{"formula": "a Si dangling bond (backed by two O and one Ge) near the interface of SiO2 on Ge(001)", "case": "1.1 Å into the amorphous SiO2 from interface 2, total charge 0, reaction: Si• + HCl → Si-Cl + H", "xc": "HSE06", "remark": "one path at one site in one model; not checked against measurements", "energy of the initial state relative to the neutral dangling bond alone and HCl in the gas [eV]": 0.69, "energy of the transition state relative to the neutral dangling bond alone and HCl in the gas [eV]": 0.96, "reaction energy from separated reactants to separated products [eV]": 0.28}